{"formula": "In-Ga-Zn oxide (amorphous, 3:1:2 metal atomic ratio)", "case": "In atom (bonded to 6 O; 3.50 Å from the defect) at an O vacancy holding one H (charge +1; as H on metal; the missing O was bonded to 3 In and 1 Ga; nearest metals Ga at 1.9 Å, In at 2.2 Å, In at 2.3 Å, In at 2.7 Å and Zn at 3.0 Å)", "xc": "LAK on r²SCAN geometries", "remark": "such values missed their lab check, which had only other elements; a learned potential made the glass", "¹¹⁵In quadrupole coupling C_Q (eQV_zz/h) [MHz]": 189}
{"formula": "gas-phase Ni(dmap)2 + CH₃ ⟶ Ni(CH₃N(CH₃)CH₂C(CH₃)O)(dmap) + CH₄", "case": "dmap: 1-dimethylamino-2-propoxide", "xc": "r²SCAN-D4//ωB97X-D3(BJ)", "remark": "the same calculation in ωB97M-V missed its lab check on activation energies", "activation enthalpy at 298 K relative to the separated reactants on the doublet surface [kJ mol⁻¹]": 1.1}
{"formula": "elementary step AlCl₃* → AlCl₂* + Cl* on NiAl(110) (Al/Ni termination, CO precoverage 8.5 nm⁻²)", "case": "in-plane cell area 0.94 nm²", "xc": "harmonic transition-state theory on rev-vdW-DF2", "remark": "this method missed its lab check on clean surfaces' barriers; the barrier may be too high, as the path starts above the reactants' lowest state; the saddle has no imaginary mode on a rigid slab; may be too fast, as any rise to the separated fragments isn't counted", "log10 k_fwd (s⁻¹) at 200 °C": 7.3, "log10 k_fwd (s⁻¹) at 300 °C": 8.2, "log10 k_fwd (s⁻¹) at 400 °C": 8.8}
{"formula": "ZrN", "sg": "Fm-3m", "case": "interstitial Ge", "xc": "optB86b-vdW on r²SCAN geometries", "remark": "not checked against measurements; it pushes an atom of N off its site", "solution energy of Ge relative to bulk Ge [eV]": 8.12}
{"formula": "gaseous Ru(NH2)", "case": "name: amidoruthenium", "xc": "G0W0@ωB97X-D3(BJ)//ωB97X-D3(BJ)", "remark": "not checked against measurements", "IE of occupied level 1, numbered from the top with degenerate levels merged [eV]": 7.1, "IE of occupied level 2, numbered from the top with degenerate levels merged [eV]": 7.4, "IE of occupied level 3, numbered from the top with degenerate levels merged [eV]": 7.4, "IE of occupied level 4, numbered from the top with degenerate levels merged [eV]": 8.4, "IE of occupied level 5, numbered from the top with degenerate levels merged [eV]": 8.7, "IE of occupied level 6, numbered from the top with degenerate levels merged [eV]": 9.2}
{"formula": "OH⁻-mediated Ge–O cleavage of Ge(OH)₃-OSiH₃, a cluster model of oxidized SiGe, in aqueous solution", "case": "1 additional explicit water molecule(s), etchant 1 mol/L, associative pathway", "xc": "LC-ωPBE-D3(BJ)/SMD//B3LYP-D4", "remark": "this method missed its lab check; with so few waters the barrier may be far off", "largest free energy barrier at 25 °C measured from the reactants or any preceding minimum [kJ mol⁻¹]": 32.5, "log10 of the reaction rate per bond in 1/s from the Eyring equation at 25 °C with 1 M etchant": 7.1}
{"formula": "migration of atomic fluorine into the Mo(321) stepped surface", "case": "6 F adatoms per cell (10.8 per nm²), the least tightly bound one going from its lowest-energy absorbed state up to 2.15 Å deep to the lowest-energy one 2.15–4.3 Å deep, the rest staying on the surface", "xc": "RPBE + harmonic transition-state theory on rescaled rev-vdW-DF2 geometries and vibrations", "remark": "not checked against measurements", "log₁₀ k (T = 200 °C, k in s⁻¹)": 5.2, "log₁₀ k (T = 300 °C, k in s⁻¹)": 6.5, "log₁₀ k (T = 400 °C, k in s⁻¹)": 7.5}
{"formula": "a free-standing (010) film of 10 cation layers cut from β (C2/m) Ga2O3", "case": "indexed on a 12.2 × 3.0 × 5.8 Å cell, with 2 × (3 O replaced by 2 N) on each face per 69 Å² cell", "xc": "r²SCAN+rVV10", "remark": "not checked against measurements; it may have no barrier to the lower form; only metastable", "avg. cation Bader charge, cation layer no. 7 from higher-vacuum-level surface [e]": 1.96, "avg. cation Bader charge, cation layer no. 8 from higher-vacuum-level surface [e]": 1.89, "avg. cation Bader charge, cation layer no. 9 from higher-vacuum-level surface [e]": 1.81, "avg. cation Bader charge, cation layer no. 10 from higher-vacuum-level surface [e]": 1.71}
{"formula": "rock-salt MgO", "case": "point defect C_O, spin-polarized, total moment 1 μB at charge state +5 and 0 μB at charge state +4", "xc": "r²SCAN", "remark": "it has rearranged away from the named sites; one charge is never the lowest (negative U); an unsure charge correction; one charge would lose its carrier to a band; from an extrapolated curve; such values missed their lab check", "reorganisation energy λ for q = +5, starting at the q = +4 equilibrium geometry [eV]": 1.56, "Huang–Rhys factor S for relaxation in charge state +5 from the geometry of charge state +4": 20}
{"formula": "cubic Y₂O₃", "sg": "Ia3̄", "case": "Hf_Y–N_O center, lowest-energy configuration for each charge state", "xc": "r²SCAN", "remark": "not checked against measurements", "defect relaxation volume for q = 0 [Å^3]": -5.9, "minimum dE_f/dε over defect orientations for biaxial tensile strain in the (001) plane, charge state 0 [meV/%]": 43, "upper bound over defect orientations of the formation energy change per unit tensile biaxial strain in the (001) plane, defect charge 0 [meV/%]": 61, "minimum ∂E_form/∂ε over orientations, uniaxial tension along [110] with lateral relaxation, charge state 0 [meV/%]": -5, "highest slope of formation energy vs. tensile strain among defect orientations, uniaxial stress along [110], charge 0 [meV/%]": 39}
{"formula": "quartz (SiO₂)", "sg": "P3₂21", "case": "Mg_Si–N_O center, lowest-energy configuration for each charge state", "xc": "r²SCAN", "remark": "the supercell may bias an open shell's anisotropy; not checked against measurements", "strain derivative of the formation energy in charge state 0 under tensile biaxial strain in the (001) plane [meV/%]": 102, "minimum ∂E_form/∂ε over orientations, uniaxial tension along [100] with lateral relaxation, charge state 0 [meV/%]": -82, "highest slope of formation energy vs. tensile strain among defect orientations, uniaxial stress along [100], charge 0 [meV/%]": 163}
{"formula": "reaction Ti(CH3CH(CH3)O)4* → Ti(CH3CH(CH2)O)(CH3CH(CH3)O)3* + H* on Si/Ti-terminated Ti5Si3(0001)", "xc": "harmonic transition-state theory on optB88-vdW//rev-vdW-DF2", "remark": "the same calculation in rev-vdW-DF2 missed its lab check on barriers; the program warned about an electronic state", "log10 k_fwd (s⁻¹) at 200 °C": 4.9, "log10 k_fwd (s⁻¹) at 300 °C": 6.2, "log10 k_fwd (s⁻¹) at 400 °C": 7.2, "log10 of the backward rate constant in site⁻¹ s⁻¹ at 300 °C and unit coverages": -4.8, "log10 of the reactive sticking probability at 300 °C": 0.0}
{"formula": "amorphous In-Ga oxide (In:Ga = 1:2)", "case": "Ga atom (bonded to 4 O; 1.89 Å from the defect) at an O vacancy (charge +2; the missing O was bonded to 3 Ga; nearest metals Ga at 1.9 Å, Ga at 2.1 Å, Ga at 2.4 Å, Ga at 3.1 Å and In at 3.3 Å)", "xc": "LAK on r²SCAN geometries", "remark": "such values missed their lab check; a learned potential made the glass", "C_Q(⁷¹Ga) [MHz]": -15.2}
{"formula": "Hf₀.₅Zr₀.₅O₂ in the monoclinic P21/c phase, Sc substituting on 6.25% of cation sites and Cl on 3.12% of anion sites", "case": "no applied stress, one SQS realization with cell contents Hf₁₅Zr₁₅Sc₂O₆₂Cl₂", "xc": "r²SCAN+rVV10", "ε_r^S (static, mean)": 19.1, "smallest eigenvalue of the static ε_r tensor at zero strain change": 16.0, "intermediate principal static dielectric constant at constant strain": 20.1, "largest principal static dielectric constant at fixed strain": 21.2}
{"formula": "a-GaZnO (Ga:Zn = 2:1)", "case": "O atom (bonded to 3 Ga and 1 Zn; 2.91 Å from the defect) at interstitial H (charge -1; as a hydroxyl; nearest metals Ga at 2.4 Å, Ga at 2.6 Å, Ga at 2.8 Å, Ga at 2.9 Å and Ga at 3.1 Å)", "xc": "r²SCAN", "remark": "not checked against measurements; a learned potential made the glass; metals trap two of the electrons; without the cell's charged background, about 0.2 eV higher per unit of positive charge; with the core hole its sign may differ", "initial-state O 1s core-level shift (CLS) from the mean O binding energy in the defect-free film [eV]": 0.25, "defect-induced initial-state shift in the O 1s binding energy of the same atom [eV]": 0.01}
{"formula": "4H-SiC", "case": "point defect Ruᵢ, 4H polytype, charge +1, spin 1/2, about Cs symmetry, nucleus: Si with 4 C at 1.88 Å, 3.76 Å from the atom with the most spin", "xc": "r²SCAN on HSE06 geometries", "N↑ − N↓ in the atom's Voronoi cell [electrons]": 0.023}